DFT results

MoIn2O6 (#136) / r2SCAN's bands fitted to HSE06's (with spin-orbit coupling) / SOC-included HSE06 gap of the input bands 2.40 eV
Bi4CaO9 (#13) / r2SCAN's bands fitted to HSE06's (with spin-orbit coupling) / SOC-included HSE06 gap of the input bands 2.38 eV
ScSI (#59) / r2SCAN's bands fitted to HSE06's (with spin-orbit coupling) / SOC-included HSE06 gap of the input bands 2.47 eV
Cu2ZnSnS4 (I-4) / r2SCAN's bands fitted to HSE06's (with spin-orbit coupling) / SOC-included HSE06 gap of the input bands 1.31 eV
Tl2Cu2HfS4 (C2/m) / r2SCAN's bands fitted to HSE06's (with spin-orbit coupling) / SOC-included HSE06 gap of the input bands 1.07 eV
high-temperature clinoenstatite (MgSiO3) / r2SCAN's bands fitted to HSE06's (with spin-orbit coupling) / SOC-included HSE06 gap of the input bands 6.59 eV
Ag2ZnSiS4 (I-4) / r2SCAN's bands fitted to HSE06's (with spin-orbit coupling) / SOC-included HSE06 gap of the input bands 2.93 eV
Sn2Cs2O3 (#62) / r2SCAN's bands fitted to HSE06's (with spin-orbit coupling) / SOC-included HSE06 gap of the input bands 3.40 eV